[r2SCAN meta-GGA] bixbyite indium(III) oxide (Ia-3, no. 206), Al_{In}–Zn_{In} pair, Q = -1 e, one In site with CN = 6, d(In–O) = 2.18 Å, the other with CN = 6, d(In–O) = 2.13–2.23 Å: average net Bader charge of 2 indium atoms at a distance of 2.8 Å from the defect centre = 1.92 e, Bader charge on a single O atom at 3.1 Å from the defect centre = -1.28 e, Bader charge on a single O atom at 3.4 Å from the defect centre = -1.37 e, Bader charge on a single O atom at 3.5 Å from the defect centre = -1.37 e, Bader charge on a single O atom at 3.6 Å from the defect centre = -1.28 e, average net Bader charge of 2 indium atoms at a distance of 4.4 Å from the defect centre = 1.92 e